Task: estimate the r2SCAN+rVV10 result for SiF$_4$ on 1L h-BN, free-standing (associative (non-dissociative) adsorption at 0.74 nm⁻²).
Answer: shortest nonbonded distance from adsorbate Si to surface N 3.46 Å and largest change in Si-F bond length on adsorption 0.001 Å